formula	system	method	remark	result
a shorted capacitor of polar (Pca21) Hf0.5Zr0.5O2 (001) between Mo(110) electrodes	8 cation planes thick, ordered alloy, bcc Mo strained to fit the film, abrupt single-domain model, polarization counted from cubic fluorite, polarized from bottom to top, with one O vacancy between cation planes 7 and 8 from the bottom, on a site that is fourfold in the bulk, one per 79 Å², neutral cell	r2SCAN+rVV10	not checked against measurements	vacancy formation energy (relative to O2 at 0 K, uncorrected) 5.99 eV; number of electrons that the defect gives the bottom electrode's own atoms (Bader) -0.01; number of electrons that the defect gives the top electrode's own atoms (Bader) 0.05
shorted FeCAP made of (111)-oriented Pca21 Hf₀.₅Zr₀.₅O₂ and Ru(0001) electrodes	6 cation planes thick, ordered alloy, hcp Ru strained to fit the film, abrupt single-domain model, polarization counted from cubic fluorite, polarized from bottom to top, with one O vacancy just above cation plane 4 from the bottom (by its place in the cubic fluorite), on a site that is threefold in the bulk, one per 45 Å², neutral cell	PBEsol with a finer k-mesh on r2SCAN+rVV10 geometries	not checked against measurements; an energy is sensitive to spin	vacancy formation energy (relative to O2 at 0 K, uncorrected) 6.05 eV